the BiIn<sub>5</sub>Sb<sub>4</sub> (11-20) surface (R3m) (4.6 Å film) was studied in GGA-PBEsol, where its E<sub>surf</sub> equals 0.35 J/m².
the rock-salt InP (0 0 1) surface (Fm-3m) (16.4 Å film) was studied in vdW-DF-cx (remark: doubtful: it includes the strain energy of another functional's geometry), where its E<sub>surf</sub> equals 0.64 J/m². When InP (F-43m) is measured, the surface energy is 0.86 J/m² (single crystal, (110) face, indentation bend fracture).
the AsW (1 1 0) surface (I4<sub>1</sub>md) (3.5 Å film) was studied in LDA, where its E<sub>surf</sub> equals 1.73 J/m².
Within PW91, the CNNb<sub>2</sub> (11-20) surface (P3m1) (6.5 Å film) (remark: doubtful: it includes the strain energy of another functional's geometry) is found to have an E<sub>surf</sub> of 1.48 J/m².
Within GGA-PBEsol, the FeSb<sub>2</sub> (0 1 0) surface (Pnnm) (9.6 Å film) (remark: doubtful) is found to have an E<sub>surf</sub> of 1.28 J/m².
The (001) surface of WMo2 (I4/mmm) (9.4 Å film) was studied in PET-OMAD-S (machine-learned potential), where its E<sub>surf</sub> equals 3.55 J/m².
Within PET-MAD-S 1.6 (machine-learned potential), the BaBiSr (0 1 0) surface (Imm2) (10.6 Å film) is found to have an E<sub>surf</sub> of 0.45 J/m².
Within optB88-vdW, the T′-phase CuLa<sub>2</sub>O<sub>4</sub> (1 0 0) surface (7.9 Å film) (remark: doubtful: it includes the strain energy of another functional's geometry) is found to have an E<sub>surf</sub> of 1.23 J/m².
Within PET-OMAD-S+D3(BJ) (machine-learned potential), the (110) surface of zinc-blende CuCl (F-43m) (7.5 Å film) is found to have an E<sub>surf</sub> of 0.27 J/m².
Within GGA-PBEsol, the (001) surface of beta-SbO2 (C2/c) (6.5 Å film) is found to have an E<sub>surf</sub> of 1.57 J/m².
Within WC, the L10 FePt (1 1 0) surface (9.5 Å film) (remark: doubtful: it includes the strain energy of another functional's geometry) is found to have an E<sub>surf</sub> of 2.66 J/m².
Within revPBE+D3(BJ), the rutile O<sub>2</sub>Sn (0 0 1) surface (9.7 Å film) (remark: doubtful: it includes the strain energy of another functional's geometry) is found to have an E<sub>surf</sub> of 2.13 J/m².
Within GGA-PBE, the AsNbPTa (0 1 0) surface (Imm2) (6.9 Å film) is found to have an E<sub>surf</sub> of 2.41 J/m².
The (010) surface of TiAl2 (Cmmm) (6.0 Å film) was studied in GGA-PBEsol, where its E<sub>surf</sub> equals 1.75 J/m².
the wurtzite MgSe (10-10) surface (14.6 Å film) was studied in LDA (remark: doubtful: it includes the strain energy of another functional's geometry), where its E<sub>surf</sub> equals 0.57 J/m².
Within PBE+D4, the N<sub>2</sub>OSi<sub>2</sub> (0 1 0) surface (Cmc2<sub>1</sub>) (11.0 Å film) (remark: doubtful: it includes the strain energy of another functional's geometry) is found to have an E<sub>surf</sub> of 2.27 J/m².
The (1 1 0) surface plane of hafnon (HfO<sub>4</sub>Si) (11.6 Å film) was studied in revPBE (remark: doubtful: it includes the strain energy of another functional's geometry), where its E<sub>surf</sub> equals 1.10 J/m².
Within r²SCAN, the (110) surface of stishovite (SiO2) (P42/mnm) (5.9 Å film) is found to have an E<sub>surf</sub> of 1.10 J/m². When SiO2 (amorphous) is measured, the mean surface energy is 0.27 J/m² (surface enthalpy).
Within PBE+D3(BJ), the C<sub>2</sub>KLaO<sub>6</sub> (1 0 0) surface (Pmn2<sub>1</sub>) (5.1 Å film) (remark: doubtful: it includes the strain energy of another functional's geometry) is found to have an E<sub>surf</sub> of 0.84 J/m².
Within MACE-MPA-0 (machine-learned potential), the χ-Co<sub>3</sub>W (0001) surface (8.2 Å film) is found to have an E<sub>surf</sub> of 2.62 J/m².
Within GGA-PBE, the HfO<sub>2</sub> (1 0 0) surface (P4<sub>2</sub>/nmc) (7.2 Å film) is found to have an E<sub>surf</sub> of 0.97 J/m².
the Cl<sub>6</sub>Na<sub>3</sub>Y (11-20) surface (R-3) (7.0 Å film) was studied in GGA-PBEsol, where its E<sub>surf</sub> equals 0.27 J/m².
the CdMg<sub>3</sub> (0001) surface (P6<sub>3</sub>/mmc) (7.6 Å film) was studied in PET-OMat-S (machine-learned potential), where its E<sub>surf</sub> equals 0.53 J/m².
Within GGA-PBEsol, the CaF<sub>4</sub>Pb (0 1 0) surface (P2<sub>1</sub>/m) (5.6 Å film) is found to have an E<sub>surf</sub> of 0.50 J/m².